Simulation summary

Within PBEsol, PtGe4 (P3121, no. 152) is found to have a heat of formation of -0.19 eV per atom.